DFT results

formula	system	functional	remark	bulk energy difference ΔE, parent phase minus monoclinic (P21/c) phase [meV per cation]
substrate-free HfO$_2$ film with a thickness of 8 cation layers, cut parallel to the (101) plane of the polar Pca21 crystal	polar c axis, coverage of 1 H$_2$O per 36 Å² on each face	r2SCAN on r2SCAN+rVV10 geometries	not checked against measurements	61.7
a free-standing (110) film of 8 cation layers cut from cubic (Fm-3m) ZrO2	with 2 H2O taken up on each face per 36 Å² cell	LDA on r2SCAN+rVV10 geometries	not checked against measurements	94.9
a free-standing (001) film of 6 cation layers cut from polar orthorhombic (Pca21) Hf0.5Zr0.5O2	polar axis c, Hf and Zr in alternate planes, with 1 NH3 taken up on each face per 26 Å² cell, faces named by its polarization as cut	HSE06 on r2SCAN+rVV10 geometries	not checked against measurements	67.1